formula & symmetry & case & theory & remark & result \\
\hline
tetragonal GdTl$_{9}$Te$_{6}$ & I4/m & - & r²SCANh & doubtful & calculated largest spacing between adjacent energy levels near the Fermi level 0.860 eV; calculated gap between the highest occupied and lowest unoccupied levels 0.860 eV \\
monoclinic silver chromium thiophosphate & P2/c & 2D sheet, 2-layer slab & LDA & not the ground state & electron affinity 5.16 eV \\
orthorhombic MgScPt$_{4}$Si$_{2}$ & Amm2 & neutral V$_{Si}$ center (9-fold site), supercell size: 24 atoms & HSE12s & - & D(E) averaged from about 0.4 eV below to about 0.4 eV above E$_{F}$ 0.279 states/eV per atom \\
tetragonal CoAl$_{4}$ & I4/mmm & neutral V$_{Al}$ center (13-fold site), supercell of 25 atoms, under cobalt-rich conditions & MACE-MPA-0 (machine-learned potential) & - & defect formation enthalpy ΔH$_{f}$ 1.59 eV \\
(001) tetragonal RuRh$_{2}$ surface & I4/mmm & 11.3 Å slab & LDA & doubtful: it includes the strain energy of another functional's geometry & surface energy γ 2.84 J/m2 \\
orthorhombic RhCu$_{5}$ & Cmmm & neutral Rh$_{Cu}$ center (site 3 of 3), supercell of 36 atoms, under copper-rich conditions & PBEsol & - & defect formation enthalpy ΔH$_{f}$ 0.16 eV \\
monoclinic PtSSe & Cm & 2D sheet, 2-layer slab & r²SCAN+D3(BJ) & - & cleaving energy 0.45 J/m2 \\
Ir$_{2}$O$_{2}$F$_{3}$ & - & film with its surfaces parallel to the (001) planes, thickness t ≈ 11 Å (ordered-cell indices), Cl substitution at the outermost F sites & HSE06 & doubtful & calculated band-gap energy 0.85 eV \\
Ti4TaAl5 & P2/m & neutral Ta-on-Ti antisite (next to 8 Al and 4 Ti), 30-atom cell & r²SCAN+SOC & - & D(E) averaged from about 0.4 eV below to about 0.4 eV above E$_{F}$ 0.677 states/eV per atom \\
hexagonal Zr$_{3}$Ti$_{2}$Pt$_{3}$ & P6$_{3}$/mcm & neutral Zr$_{Pt}$ center, 32-atom supercell, referenced to the pure elements & r²SCAN & - & defect formation enthalpy ΔH$_{f}$ 3.51 eV \\
tetragonal Ba$_{2}$Ag$_{3}$GaAl$_{4}$ & P$\bar{4}$m2 & - & HISS & - & elastic stiffness constant C$_{33}$ 69.12 GPa; elastic stiffness constant C$_{44}$ 29.75 GPa; isotropic Poisson ratio (VRH) 0.306 \\
triclinic ZnAs$_{2}$F$_{12}$ & P$\bar{1}$ & 2D sheet, 2-layer slab & r²SCAN+D3(BJ) & - & electron affinity 5.72 eV \\
Hf2MoPtSi2 & Pmc21 & - & SCAN+rVV10 & - & D(E) averaged from about 0.4 eV below to about 0.4 eV above E$_{F}$ 0.627 states/eV per atom \\
tetragonal Sr$_{2}$Ir$_{3}$PtGa$_{4}$ & P$\bar{4}$m2 & - & LDA & - & D(E) averaged from about 0.4 eV below to about 0.4 eV above E$_{F}$ 0.377 states/eV per atom \\
(110) tetragonal NbV$_{4}$Fe$_{5}$ surface & P4/mmm & 4.0 Å slab & WC & doubtful & magnetization M 0.13 μB per atom \\
(101) tetragonal Fe$_{5}$Si surface & P4/mmm & 10.6 Å slab & HSEsol & - & calculated band-gap energy 0.00 eV \\
Zr2AgAl & I4/mmm & (100) surface, 4.3 Å film & mBEEF & doubtful: it includes the strain energy of another functional's geometry & surface energy γ 1.58 J/m2 \\
trigonal Ga$_{6}$SbAs$_{5}$ & P31m & neutral Ga$_{i}$ center, supercell size: 36 atoms & r²SCAN & - & displacement d$_{max}$ of the most displaced host atom 0.119 angstrom \\
MnNi$_{2}$ & - & film with its surfaces parallel to the (001) planes, parent-cubic {100} orientation, thickness of about 11 Å, with replacement of the outermost manganese by iron & BEEF-vdW & - & calculated band-gap energy 0.00 eV \\
La4Ni3O8 & I4/mmm & Si substituting for Ni (site 1 of 2), 1 in 6 & HSE06 & - & total spin moment m$_{s}$ of the cell 5.931 μB; highest spin moment of any atom 1.507 μB \\
(110) tetragonal Hf$_{3}$Pd$_{5}$ surface & P4/mmm & 7.2 Å slab & r²SCAN+D3(BJ)-ATM & doubtful: it includes the strain energy of another functional's geometry & surface energy γ 1.85 J/m2 \\
VCo3Ni4 & I4/mmm & (100) surface, 8.6 Å film & PBEsol & doubtful & surface energy γ 2.90 J/m2 \\
monoclinic ZrSnS$_{2}$Se$_{2}$ & C2/m & Pt$_{Sn}$ center, 1 in every 6 substituted & HSE06+D3(BJ) & - & calculated largest spacing between adjacent energy levels near the Fermi level 0.567 eV; calculated gap between the highest occupied and lowest unoccupied levels 0.567 eV \\
(110) beta-thulium disilicate surface & - & 5.3 Å slab & SevenNet-l3i5 (machine-learned potential) & not the ground state & surface energy γ 1.08 J/m2 \\
Ba4CaF10 & I4/m & (101) surface, 10.2 Å film & HISS+SOC & - & electron affinity 0.90 eV \\
trigonal Au$_{3}$Cu$_{4}$InSn$_{8}$ & P3m1 & neutral V$_{Cu}$ center (site 2 of 4), 48-atom supercell, referenced to the pure elements & PET-OMAD-S (machine-learned potential) & - & defect formation enthalpy ΔH$_{f}$ 0.36 eV \\
NiCo & P2/m & - & r²SCAN & - & atomic volume 10.6 Å³ per atom \\
(010) monoclinic Ba$_{4}$Sr$_{3}$Ca$_{2}$ surface & C2/m & 10.0 Å slab & vdW-DF3-opt2 & doubtful: it includes the strain energy of another functional's geometry & surface energy γ 0.40 J/m2 \\
(110) tetragonal Fe$_{4}$IrAl$_{5}$ surface & P4/mmm & 8.2 Å slab & PBEsol & - & electron work function 4.73 eV \\
Cd3SSe2 & P63mc & (10-10) surface, 3.7 Å film & HSE06 & - & electron affinity 3.48 eV \\
rhombohedral Mg$_{2}$Hf$_{2}$Pt$_{3}$ & R$\bar{3}$m & Ta$_{Hf}$ center, 1 in every 8 substituted & MS-B86bl & - & D(E) averaged from about 0.4 eV below to about 0.4 eV above E$_{F}$ 0.479 states/eV per atom \\
triclinic Mg$_{2}$AsP$_{7}$ & P1 & - & GW (G₀W₀@r²SCAN) & - & median optical transition energy 5.327 eV \\